Computed values

a mean-field microkinetic model on r2SCAN+rVV10//rev-vdW-DF2 (worse than guessing on published processes) run on thermal ALD of Mo on Mo(321) using MoCl₄ and CH₃OH, doses: 10 Pa for 2 s then 100 Pa for 10 s, with 5 s purges (remark: this model missed its lab check; every site acts as a step edge in the model; saturation is unsure, as dense layers rebuild the surface; no growth of Mo, with solid C favoured; that may be false, as this functional puts deposition too far uphill; not yet steady) finished: net growth per cycle (GPC) of Mo at 400 °C = -0.017 atoms/nm²
DFT-LDA run on NaTaO₃ perovskite, monodomain Pnma phase, (001) film biaxially strained by -1%, pseudocubic setting with a ≤ b, fixed-strain response at 0 K (remark: the same calculation in r2SCAN+rVV10 missed its lab check; the soft mode is very sensitive to the pseudopotentials) finished: secant permittivity along the film normal between ±1 MV/cm = 138, out-of-plane ΔP at 1 MV/cm = 12.09 μC cm⁻², energy density ∫E dP on charging to 1 MV/cm along the surface normal = 5.46 J/cm³
rev-vdW-DF2//r2SCAN+rVV10 run on clean Si(001)-(2×1), reaction SnH4(g) → SnH3* + H* (dissociative adsorption) at the two atoms of one dimer (bare Ge and bare Ge), cell cross-section 2.36 nm² parallel to the surface (remark: r2SCAN+rVV10 missed its lab check on barriers) finished: activation barrier relative to the adsorbed state = 0.22 eV, transition-state energy relative to the separated reactants = -0.29 eV, reverse activation energy = 1.41 eV
r2SCAN+rVV10 run on β-Si₃N₄ (0001) facet functionalized with NH₂ at 6.0/nm² and NH at 6.0/nm², Hf atom (bonded to 4 Br, and to N of the surface) of intact adsorbed HfBr4, adsorption density 0.67 nm⁻² finished: smallest bond length d(Hf–Br) = 2.50 Å, d_max(Hf–Br) = 2.58 Å, d(Hf–N_surf) = 2.19 Å, perpendicular height above the outermost heavy atom of the adsorbate-free substrate = 2.1 Å
r2SCAN ΔSCF on r2SCAN+rVV10 geometries run on gaseous (1,5-cyclooctadiene)(ethylcyclopentadienyl)iridium (Ir(EtCp)(cod)), Ir atom (bonded to 9 C), gas phase, single molecule (remark: its lab check passed, but lacked some of these elements; less sure for a transition metal in a compound) finished: core-level Ir 4f7/2 binding-energy shift (relative to Ir bonded to 6 O in gaseous Ir(acac)3) = -0.73 eV, initial-state part of the Ir 4f7/2 shift (relative to Ir bonded to 6 O in gaseous Ir(acac)3) = -0.64 eV, final-state (screening) part of the Ir 4f7/2 shift (relative to Ir bonded to 6 O in gaseous Ir(acac)3) = -0.09 eV
r2SCAN+rVV10 run on Mg-substituted polar orthorhombic HfO₂ with Mg on 3.12% of cation sites and 1.56% of the O sites vacant to compensate it, film orientation (111), biaxial strain +1%, one Hf₃₁MgO₆₃ SQS, switching path: uniform, via tetragonal (remark: the tetragonal structure is distorted) finished: transition-state cell volume normalized per cation site = 33.36 Å3, calculated E_gap (at the transition state) = 4.80 eV
r2SCAN-D4/SMD//B3LYP-D4 run on Si–C bond cleavage in the SiC or SiCO cluster model Si(OH)₃-CH₂CH₂SiH₃ by HF in aqueous solution, 3 additional explicit H₂O, etchant at 1 mol L⁻¹, associative reaction path (remark: this method missed its lab check; the change with temperature is unreliable) finished: log10 of the per-bond transition state theory rate in s⁻¹ at 80 °C in 1 M etchant = -10.7
r2SCAN+rVV10 run on H/Si(110) at a coverage of one H on every top-layer Si atom, etch step (*Si)(*SiH)SiCl2 → the surface without it + SiCl2(g) (SiCl2 leaving; once the site has reacted with 1 HCl), computational cell spanning 1.25 nm² in the surface plane (remark: its k-points omit Γ, so the gap may be too wide) finished: highest occupied orbital energy of the initial slab on the absolute vacuum scale = -5.55 eV, energy of the lowest unoccupied state of the initial slab, referenced to vacuum = -3.52 eV, E_HOMO − E_vac of the slab (after the step, any gaseous product desorbed) = -5.33 eV
r²SCAN run on a-InGaZnO₄ at a low density of 5.24 g/cm³, O atom (bonded to 2 In and 1 Ga at 1.82 to 2.09 Å), sample 8, generated by quenching, no defect introduced (remark: such values missed their lab check; a learned potential made the glass) finished: ¹⁷O quadrupole coupling constant (C_Q) = 5.74 MHz, EFG asymmetry parameter η = 0.15
HSE run on Ru_Mo point defect in suspended monolayer 2H-MoTe₂ (remark: a hybrid suits the metal reservoir poorly; not checked against measurements) finished: E_form (neutral, hcp Ru and bcc Mo references) = 0.87 eV
r²SCAN run on an interstitial N2 molecule in amorphous In-Ga-Zn oxide (In:Ga:Zn = 5:1:6), at a site beside a void where it rests at charge 0 as an N2 molecule, with N bonded to Zn at 2.43 Å, and N bonded to no metal, Fermi level at the conduction band minimum, against N2 gas (remark: a learned potential made the glass; not checked against measurements; without dispersion; one site in one model) finished: formation energy at charge 0 = 0.51 eV
HSE run on beta-Ga2O3 (C2/m), N on O's site, on the O site with 3 Ga neighbours at a mean 1.87 Å, net spin 0 μB at charge +1 and 1 μB at charge 0 (remark: a lower electronic state was found; the host also self-traps holes; such barriers missed their lab check, and real ones can be far lower) finished: classical hole capture barrier at charge 0 from the configuration coordinate diagram = 0.16 eV
HSE06-D3(BJ)//r2SCAN+rVV10 with a ωB97M-V cluster correction run on α-quartz SiO₂(0001) surface with 9.7 F atoms/nm², etch step (*O)SiF3 + COF2(g) → *OCOF + SiF4(g) (COF2 breaking the last Si-O back bond; once the site has reacted with 1 HF), computational cell spanning 1.44 nm² in the surface plane (remark: not checked against measurements) finished: binding energy of the reactant to the surface (negative if bound) = -0.22 eV, reaction energy from separated reactants to separated products = -0.17 eV, reaction energy from separated reactants to adsorbed products = -0.42 eV, desorption energy of the gas-phase product = 0.25 eV
r2SCAN-D4/SMD//B3LYP-D4 run on aqueous cleavage of the Ga-O bond of Ga(OH)2(H2O)-OIn(OH)2(H2O) (a cluster model of an oxide of In, Ga, Zn or Sn, such as IGZO or ITO) by HF2⁻, 3 added explicit waters, c(etchant) = 1 mol/L, via initial addition of the new group to the metal (remark: this method missed its lab check; no saddle was found, so a constrained structure stands in for it; includes the metal's uptake of water; the metal may hold too few waters; forms with a further bridge, which can be much lower, were left out) finished: free energy of the third transition state (Ga-O bond breaking) with respect to the isolated reactants at 25 °C = -43.2 kJ mol⁻¹
r2SCAN + T-matrix and Boltzmann transport run on GaSb (gallium antimonide), Ge-on-Ga substitution, q = +1, without phonon-carrier scattering (remark: this method missed its lab check on dopants that give free carriers; the defect's scattering is probably a little low; the change in the bonds probably reaches beyond the atoms calculated) finished: defect concentration giving Δκ_L/κ_L,0 = −10% at 300 K = 2.1e+20 cm⁻³
RPBE//r2SCAN+rVV10 run on 5-fold site on the ScF₃(100) surface, reaction Sc(NMe2)* + 2 F* → Sc vacancy + ScF2(NMe2)(g) at a top Sc atom (originally bonded to 5 F), simulation cell with a 1.62 nm² cross-section parallel to the surface (remark: not checked against measurements; a state may be metastable; the vacancy's form may be peculiar to r2SCAN+rVV10) finished: E_des of the etch product = 4.12 eV